Compound  Symmetry  Theory  Result
AlInAg$_2$  C2/m, #12  r2SCAN  Ag 4d PDOS at E$_F$ (states/eV/Ag atom) 0.056; In 5s PDOS at E$_F$ (states/eV/In atom) 0.11; In 5p PDOS at E$_F$ (states/eV/In atom) 0.35; Al 3p PDOS at E$_F$ (states/eV/Al atom) 0.33
Sn$_4$Ga$_2$Mn$_6$Tm  P6/mmm, #191  r2SCAN  Tm 5d PDOS at E$_F$ (states/eV/Tm atom) 0.67; Mn 3d PDOS at E$_F$ (states/eV/Mn atom) 0.78; Ga 4s PDOS at E$_F$ (states/eV/Ga atom) 0.023; Ga 4p PDOS at E$_F$ (states/eV/Ga atom) 0.21; Sn 5s PDOS at E$_F$ (states/eV/Sn atom) 0.039; Sn 5p PDOS at E$_F$ (states/eV/Sn atom) 0.29